Q: What does LAK give for trigonal In3Al3P3SbAs2 (P31m)?
A: The calculated band gap is 1.05 eV.

Q: What does r2SCAN+D3(BJ) give for a sheet of orthorhombic Zr2TiSnN4Cl4 (Fmm2) (1 layer thick)?
A: The calculated band gap is 1.79 eV.

Q: What does PBE+D3(BJ) give for a sheet of WSeTe (R3m) (3 layers) (remark: doubtful: the gap is so narrow that the bands may be crossed or inverted)?
A: The calculated band gap is 0.13 eV.

When HfO2 (phase not stated) is measured, the band gap is 6.0 eV (gate dielectric).
Task: estimate the HSE06@PBE result for the (100) surface of HfO2 (Pca21) (10.5 Å film).
Answer: calculated band gap 5.92 eV